Computed values

zinc-blende GeSi, Ge-site Fe (Fe_Ge); r2SCAN meta-GGA; Bader charge of the Fe atom (defect charge 0): -0.30 e; Bader charge of the Fe atom (defect charge -1): -0.28 e; Bader charge of the Fe atom (defect charge -2): -0.22 e
4H-CSi, interstitial Fe atom (Fe_i); r2SCAN meta-GGA (remark: this charge state isn't settled); Bader charge of the Fe atom (defect charge +1): 0.41 e
tetragonal O2Zr, interstitial Fe atom (Fe_i); r2SCAN meta-GGA (remark: this charge state isn't settled); Bader charge of the Fe atom (defect charge +2): 1.18 e
AlSb [F-43m], Fe on Al's site; r²SCAN+rVV10; Bader charge of the Fe atom (defect charge 0): 0.60 e; Bader charge of the Fe atom (defect charge -1): 0.53 e; Bader charge of the Fe atom (defect charge -2): 0.31 e
GaP, interstitial Fe atom (Fe_i); r2SCAN meta-GGA; Bader charge of the Fe atom (defect charge +2): 0.76 e; Bader charge of the Fe atom (defect charge +1): 0.59 e; Bader charge of the Fe atom (defect charge 0): 0.37 e
anatase O2Ti [I4_1/amd], Ti-site Fe (Fe_Ti); r2SCAN meta-GGA; Bader charge of the Fe atom (defect charge +1): 2.02 e; Bader charge of the Fe atom (defect charge 0): 2.00 e; Bader charge of the Fe atom (defect charge -1): 1.92 e; Bader charge of the Fe atom (defect charge -2): 1.74 e
2H-Se2W [P6_3/mmc], W-site Fe (Fe_W); r²SCAN+rVV10; Bader charge of the Fe atom (defect charge +1): 0.67 e; Bader charge of the Fe atom (defect charge -1): 0.82 e; Bader charge of the Fe atom (defect charge -2): 0.88 e; Bader charge of the Fe atom (defect charge -3): 0.97 e
Al7N8Sc [Cm], Sc-site Fe (Fe_Sc), alloy with an ordered atomic arrangement; r2SCAN meta-GGA; Bader charge of the Fe atom (defect charge +3): 1.56 e; Bader charge of the Fe atom (defect charge +1): 1.55 e; Bader charge of the Fe atom (defect charge 0): 1.52 e; Bader charge of the Fe atom (defect charge -1): 1.17 e
alpha-Al2O3 [R-3c], Al-site Fe (Fe_Al); r2SCAN meta-GGA; Bader charge of the Fe atom (defect charge +2): 1.98 e; Bader charge of the Fe atom (defect charge +1): 1.83 e; Bader charge of the Fe atom (defect charge 0): 1.87 e; Bader charge of the Fe atom (defect charge -1): 1.41 e; Bader charge of the Fe atom (defect charge -2): 0.81 e
zinc-blende AlP [F-43m], Al-site Fe (Fe_Al); r2SCAN meta-GGA; Bader charge of the Fe atom (defect charge 0): 0.96 e; Bader charge of the Fe atom (defect charge -1): 0.82 e
B-O5Ta2, interstitial Fe atom (Fe_i); r2SCAN meta-GGA; Bader charge of the Fe atom (defect charge +5): 1.97 e; Bader charge of the Fe atom (defect charge +3): 1.85 e; Bader charge of the Fe atom (defect charge +2): 1.49 e; Bader charge of the Fe atom (defect charge +1): 1.23 e; Bader charge of the Fe atom (defect charge 0): 1.06 e
zinc-blende BP [F-43m], Fe on B's site; r2SCAN meta-GGA (remark: this charge state isn't settled); Bader charge of the Fe atom (defect charge -1): 0.19 e
alpha-quartz GeO2 [P3_121], Ge-site Fe (Fe_Ge); r2SCAN meta-GGA; Bader charge of the Fe atom (defect charge +2): 1.96 e; Bader charge of the Fe atom (defect charge +1): 1.95 e; Bader charge of the Fe atom (defect charge 0): 1.91 e; Bader charge of the Fe atom (defect charge -1): 1.84 e
normal spinel Al2MgO4, Mg-site Fe (Fe_Mg); r2SCAN meta-GGA; Bader charge of the Fe atom (defect charge +2): 1.85 e; Bader charge of the Fe atom (defect charge +1): 1.81 e; Bader charge of the Fe atom (defect charge 0): 1.39 e; Bader charge of the Fe atom (defect charge -1): 0.78 e
m-HfO2, interstitial Fe atom (Fe_i); r2SCAN meta-GGA (remark: this charge state isn't settled); Bader charge of the Fe atom (defect charge +2): 1.16 e; Bader charge of the Fe atom (defect charge +1): 0.90 e
FeCl2 (10-14) surface, top Fe atom (originally bonded to 5 Cl) carrying 2 acac (the surface has 2 Cl fewer), simulation cell with a 1.50 nm² cross-section parallel to the surface; r²SCAN+rVV10; Bader charge of the Fe atom: 1.45 e; total Bader charge of the ligands: -1.36 e; outward displacement of the Fe atom: 0.43 Å; length of the Fe atom's shortest bond to the surface: 2.46 Å; number of the Fe atom's remaining bonds to the surface: 3
free-standing 2H-MoS2 ML with Fe at one Mo site and an H atom adsorbed beside it; HSE06 hybrid DFT (remark: such sites, shapes and spins missed their lab check); Bader charge of the Fe atom (charge -2): 0.99 e; distance from the H atom to its nearest neighbour, S (charge -2): 1.35 Å; height of the H atom above the sheet's outer atomic plane (charge -2): 1.07 Å; Bader charge of the H atom (charge -2): -0.03 e
FeSi-type RuSi [P213], interstitial Fe; r2SCAN meta-GGA (remark: this charge state isn't settled); Bader charge of the Fe atom (defect charge 0): -1.10 e
rhombohedral Sb2Te3, Sb-site Fe (Fe_Sb); r²SCAN+rVV10; Bader charge of the Fe atom (defect charge 0): 0.83 e; Bader charge of the Fe atom (defect charge -1): 0.76 e